CdZnHg2STe3 [#38]; r2SCAN; formation energy referenced to the Amm2 phases of CdHg3STe3 and CdZn3STe3: 3.068 meV/atom